Computed values

the RPA on formation and cohesion (on r2SCAN's orbitals) gives HfTaZnGa₄Ge (No. 25) a formation energy from exact exchange plus RPA correlation (EXX+RPA) of -0.28 eV atom⁻¹ and an atomisation energy per atom within the random phase approximation (RPA) of 4.06 eV atom⁻¹.